Computed values

* oxygen vacancy near the interface between amorphous Al2O3 and ZnO(11-20), 2.3 Å deep in ZnO, measured from interface 1, 4-fold coordinated by Zn: HISS (remark: one site in one model; shallow levels aren't counted) stable charge state q at EF = EV (ZnO) 2 e, charge state with the lowest formation energy for EF at the CBM of ZnO 0.00 e